Calculated properties

1. gaseous PMe2(OSiMe3), name: dimethyl(trimethylsiloxy)phosphine: G0W0@ωB97X-D3(BJ)//ωB97X-D3(BJ) (remark: not checked against measurements) EB of occupied level 15 (numbered from the HOMO, degenerate levels grouped) 22.2 eV, EB of occupied level 16 (numbered from the HOMO, degenerate levels grouped) 22.9 eV, EB of occupied level 17 (numbered from the HOMO, degenerate levels grouped) 23.6 eV, EB of occupied level 18 (numbered from the HOMO, degenerate levels grouped) 30.4 eV